formula	method	log10(kf/s⁻¹) at 200 °C	log10(kf/s⁻¹) at 300 °C	log10(kf/s⁻¹) at 400 °C	log₁₀(k_−1/s⁻¹), reverse step, per site with θ = 1 for each reacting adsorbate, T = 300 °C
dissociation step COH(ad) → OH(ad) + C(ad) on RhSi(011) with silicon termination (MnP-type unit cell with b < a < c)	harmonic transition-state theory on RPBE//rev-vdW-DF2	2.3	4.1	5.4	-4.8